DFT results

r²SCAN gives Sn at the coincidence-site interface formed by Mo(110) and wurtzite-type AlN(0001̄) with N termination (most energetically favourable site, 1 impurity atom per 0.84 nm², cell matching 6:5, misorientation 19.5°, strain on AlN 1.4%/-0.6%) (remark: an idealized interface, with no sites tried inside the AlN) a shortest Sn-N distance from the solute of 2.29 Å, a shortest Sn-Mo distance from the solute of 2.77 Å, a shortest Sn-Al distance from the solute of 2.95 Å, a Bader charge of the Sn solute of 0.09 e and a Voronoi volume of the Sn solute of 16.4 Å³.